Computed values

* cubic Ti-Cu-Al compound TiCu2Al (space group Fm-3m): HISS near-Fermi-level density of states (DOS, window half-width ≈ 0.2 eV) 0.310 states/eV per atom, average vF 7.012 10⁵ m/s